Simulation summary

InB5P2Sb4 (P3m1) / r2SCAN meta-GGA / density of states within about 0.4 eV of the Fermi level: 0.069 states/eV per atom